DFT results

derived from HSE06, and from the study of self-trapping (r2SCAN, with the carrier's self-interaction removed), with any spin-orbit correction gives MgZrO3 (magnesium zirconate) [R-3, no. 148] a theoretical band gap (including any spin-orbit correction) minus the self-trapped electron level depth of 4.28 eV.
derived from HSE06, and from the study of self-trapping (r2SCAN, with the carrier's self-interaction removed), with any spin-orbit correction predicts that GeSiO4 [I-4, no. 82] has a theoretical band gap (including any spin-orbit correction) minus the self-trapped electron level depth of 3.88 eV.